DFT results

* rhombohedral AgAlSe₂ (R3̄m): r2SCAN energy separation between the two highest valence bands 0.18 eV
* orthorhombic Ga₂O₃ (Pbcn): r2SCAN energy separation between the two highest valence bands 0.00 eV
* tetragonal AgPbSF (P4/nmm): r2SCAN energy separation between the two highest valence bands 0.53 eV
* orthorhombic Li₂CuIBr₂ (Cmc2₁): r2SCAN+rVV10 energy separation between the two highest valence bands 0.00 eV
* monoclinic Sr₂PmPaS₆ (P2₁/c): r2SCAN+rVV10 energy separation between the two highest valence bands 0.00 eV
* Sr2BiScO6 (Fm-3m): r2SCAN energy separation between the two highest valence bands 0.00 eV
* monoclinic Cs₃Ce₂AgS₆ (C2/m): r2SCAN+rVV10 energy separation between the two highest valence bands 0.10 eV
* trigonal SrGaSiH (P3m1): r2SCAN energy separation between the two highest valence bands 0.12 eV
* cubic Fr₂KLuI₆ (Fm3̄m): r2SCAN+rVV10 energy separation between the two highest valence bands 0.00 eV
* C15H17F2NO2 (P21): r2SCAN+rVV10 energy separation between the two highest valence bands 0.04 eV
* NaBiCd2F8 (I4/mmm): r2SCAN energy separation between the two highest valence bands 1.14 eV
* trigonal PmInSnBr₆ (P3̄1c): r2SCAN+rVV10 energy separation between the two highest valence bands 0.21 eV
* triclinic C₂₄H₄₀O₆ (P1̄): r2SCAN+rVV10 energy separation between the two highest valence bands 0.32 eV
* tetragonal Ra₂YO₃Cl (P4/nmm): r2SCAN energy separation between the two highest valence bands 0.00 eV
* tetragonal Rb₂TlZnCl₅ (I4/mcm): r2SCAN+rVV10 energy separation between the two highest valence bands 0.18 eV
* triclinic C₁₅H₇F₃N₂OS (P1̄): r2SCAN+rVV10 energy separation between the two highest valence bands 0.00 eV
* tetragonal SrCu₂O₂ (I4₁/amd): r2SCAN energy separation between the two highest valence bands 0.00 eV
* C6H3ClN2O4 (P212121): r2SCAN+rVV10 energy separation between the two highest valence bands 0.00 eV
* tetragonal RbAuH₃ (I4/mmm): r2SCAN energy separation between the two highest valence bands 0.96 eV
* orthorhombic Ba₂ZrS₄ (Pnma): r2SCAN+rVV10 energy separation between the two highest valence bands 0.00 eV
* rhombohedral BiCuS₂ (R3̄m): r2SCAN+rVV10 energy separation between the two highest valence bands 0.41 eV
* MgC2O4·2H2O (Fddd): r2SCAN+rVV10 energy separation between the two highest valence bands 0.00 eV
* triclinic C₁₆H₁₉NO₃S (P1): r2SCAN+rVV10 energy separation between the two highest valence bands 0.03 eV
* monoclinic Sr₂PbTiO₆ (P2₁/c): r2SCAN energy separation between the two highest valence bands 0.00 eV